Simulation summary

Formula & Symmetry & Method & Result & expt. \\
\hline
DyH$_2$Br & R$\bar{3}$m & r2SCAN+rVV10 shifted to the HSE06 gap & refractive index at long wavelengths 2.26; electronic permittivity 5.11; refractive index at 589 nm 2.42; birefringence at long wavelengths 0.154; birefringence at 589 nm 0.262; onset of direct absorption at 1 per μm 2.71 eV & - \\
HgRe2O8 & P-3 & r2SCAN + spin-orbit coupling & valence spin splitting 0.00 meV; valence spin splitting coefficient α 0.00 eV Å; conduction spin splitting 0.00 meV; conduction spin splitting coefficient α 0.00 eV Å & - \\
Sr$_2$ScRh$_4$Sb$_3$ & P$\bar{4}$m2 & DFT-r2SCAN & elastic constant (C11) 147 GPa; elastic constant (C12) 67.0 GPa; elastic constant (C13) 88.7 GPa; elastic constant (C33) 156 GPa; elastic constant (C44) 35.6 GPa; elastic constant (C66) 47.1 GPa & - \\
Mn$_2$VGe & Fm$\bar{3}$m & DFT-r2SCAN & interband ε2 (3 eV) 21; interband ε2 (5 eV) 11 & - \\
RaMgF$_4$ & Cmc2$_1$ & DFT-r2SCAN & mean Bader charge (Ra) 1.77 e; mean Bader charge (Mg) 1.79 e; mean Bader charge (F) -0.89 e & - \\
AgGaGe$_2$Se$_6$ & Cc & r2SCAN+rVV10 & field gradient Vzz (Ag) 11.1 ×10²¹ V/m²; field gradient's asymmetry (Ag) 0.33; field gradient Vzz (Ga) 1.53 ×10²¹ V/m²; field gradient's asymmetry (Ga) 0.82; quadrupole coupling size (Ga) 6.34 MHz; highest NQR line (Ga) 3.51 MHz & - \\
Cr$_2$Ru$_3$Rh$_4$ & P$\bar{1}$ & DFT-r2SCAN & states at the Fermi level 0.88 per eV per atom & - \\
CaHfSb$_2$ & R3m & r2SCAN+rVV10 & interband ε2 (0.5 eV) 6.2; interband ε2 (0.75 eV) 7.1; interband ε2 (1 eV) 17; interband ε2 (1.25 eV) 23; interband ε2 (1.5 eV) 16; interband ε2 (2 eV) 8.2 & - \\
AgNbO3 & Pm-3m & GW (G₀W₀@r2SCAN) & calculated band gap 2.70 eV & AgNbO3 (perovskite): band gap = 2.8 eV \\
Sc$_{10}$Ge$_3$Te$_3$ & P$\bar{6}$2m & DFT-r2SCAN & formation energy -0.92 eV/atom & - \\
FeNiZn$_2$ & P4/mmm & DFT-r2SCAN & absorption of a small sphere in water (400 to 700 nm) 18 μm²/μm³; absorption of a small sphere in water (700 to 1350 nm) 6.4 μm²/μm³ & - \\
NaSr$_3$NbO$_6$ & R$\bar{3}$c & DFT-r2SCAN & elastic constant (C11) 176 GPa; elastic constant (C12) 75.9 GPa; elastic constant (C13) 52.9 GPa; elastic constant (C33) 195 GPa; elastic constant (C44) 57.8 GPa; elastic constant (C14) 0.2 GPa & - \\